First-principles data

[LAK on r²SCAN geometries] amorphous InGaZnO4 (a-InGaZnO4), In atom (bonded to 5 O; 2.89 Å from the defect) at interstitial H (charge +1; as a hydroxyl; nearest metals Zn at 2.5 Å, Ga at 2.5 Å, In at 2.6 Å, Zn at 2.6 Å and In at 2.9 Å) (remark: such values missed their lab check, which had only other elements; a learned potential made the glass; includes a lasting rearrangement of the glass): ¹¹⁵In quadrupolar coupling constant C_Q = -130 MHz